First-principles data

compound	space group	system	functional	electronic DOS in a window of about ±0.4 eV centered on the Fermi energy [states/eV per atom]
ScCuGa2	Cmcm	-	MS0	0.381
Al₂CuPt₂	P4/mbm	iridium atom occupying a platinum lattice site, 1 in 12	r²SCAN	0.227